DFT results

rev-vdW-DF2 run on hydroxylated (101) face of α-cristobalite SiO₂ with 4.9 OH nm⁻² present as single silanols, band of the O-H stretch of weakly hydrogen-bonded OH bonded to Si (one mode per cell) at the reacting site before the step O-SiMe3* + MgCp2 → O-Mg(C5H5)* + Si(C5H5)Me3 (earlier: SiMe3(NMe2) binds at O-H and loses NMe2 as HNMe2), in-plane cell area of 1.6 nm² (remark: not checked against measurements) finished: infrared intensity per cell for polarization perpendicular to the surface = 1.2 km/mol